Task: estimate the DFT (LDA) result for perovskite LaLuO3 ((110) film at +2% biaxial strain, space group Pnma, pseudocubic axes a ≤ b, single domain at 0 K and fixed strain) (remark: not checked against measurements).
Answer: mean static permittivity 29.4, static permittivity normal to the film 28.3, static permittivity along a 26.6, static permittivity along b 26.6 and static permittivity along c 34.8

Task: estimate the DFT-r2SCAN result for cubic BN (F-43m) containing 5.3×10²¹ cm⁻³ substitutional C on B sites (6.25% site fraction) (neutral dopants in a periodic supercell, lattice constants fixed at the undoped r2SCAN values, 3m site symmetry, without SOC) (remark: not checked against measurements; the valence band edge is ill-defined).
Answer: calculated mean energy of the majority-spin impurity band in the gap (above the valence band edge) 3.44 eV, calculated bottom of the majority-spin impurity band in the gap (above the valence band edge) 2.86 eV, calculated top of the majority-spin impurity band in the gap (above the valence band edge) 3.64 eV, filling of the majority-spin impurity band in the gap 100 %, share on C of the majority-spin impurity band in the gap 45 % and share on C's neighbors of the majority-spin impurity band in the gap 32 %

Q: What does HSE06 + a hydrogenic model with r2SCAN's band mass give for an iridium atom occupying an indium lattice site (Ir<sub>In</sub>) in wurtzite InN (remark: an unsure finite-size correction; spin-orbit coupling matters here, and is left out; less sure for a partly filled d or f shell; this method missed its lab check)?
A: The transition level above valence band (+2/+1) is 0.66 eV, the transition level below conduction band (+2/+1) is 0.02 eV, the transition level above valence band (+1/0) is 0.68 eV and the transition level below conduction band (+1/0) is 0.00 eV.

Q: What does rev-vdW-DF2//r2SCAN+rVV10 give for the reaction Ti(NMe2)4 → Ti(NMe2)3* + NMe2* (dissociative adsorption) on adsorbate-free Ta(110) (lateral cell area of 1.23 nm²) (remark: not checked against measurements; its electronic state is in doubt)?
A: The adsorption energy before reaction (negative if bound) is -2.75 eV and the reaction energy (from the separated reactants to the product) is -2.40 eV.

Q: What does r2SCAN+rVV10 give for the etch step *Al + *OH + HF(g) → *Al-F + H2O(g) (HF turning OH into H2O; once the site has reacted with 1 HF) on clean α-Al<sub>2</sub>O<sub>3</sub>(1-102) surface (1.22 nm² slab model) (remark: charges from the smooth valence density)?
A: The Bader charge of the reacting O atom at the transition state is -1.46 e, the Bader charge of the reacting F atom at the transition state is -0.81 e and the Bader charge of the reacting H atom at the transition state is 0.72 e.

Q: What does HSE06 ΔSCF on r2SCAN geometries give for the tin–sulfur complex (Sn<sub>Hf</sub>–S<sub>O</sub>) in monoclinic HfO<sub>2</sub> (charge -2, on the O site with 3 Hf at 2.04 to 2.14 Å, atom: Hf with 6 O at 2.08 to 2.29 Å and 1 S at 2.38 Å, 2.4 Å from the defect) (remark: such values missed their lab check, which had only other elements; the frozen core may make Hf's shifts 10 to 20% too large)?
A: The core-level Hf 4f binding-energy shift (relative to the perfect crystal) is -0.78 eV.

Task: estimate the B2GP-PLYP-D3(BJ)//ωB97X-D3(BJ) result for gaseous B(NH2)(NHtBu)2 (name: aminobis(tert-butylamino)borane).
Answer: vertical ionization energy 7.90 eV

Task: estimate the harmonic transition-state theory on RPBE//rev-vdW-DF2 result for the surface dissociation step SiClI* + * → SiI* + Cl* on Co/Si-terminated CoSi<sub>2</sub>(110) (remark: the barrier may be too low, as DFT didn't follow the whole path).
Answer: log10 of the forward rate constant in s⁻¹ (200 °C) 7.5, log10 of the forward rate constant in s⁻¹ (300 °C) 8.4, log10 of the forward rate constant in s⁻¹ (400 °C) 9.0 and log10 of the backward rate constant in s⁻¹ (300 °C, per site at unit coverages) 5.5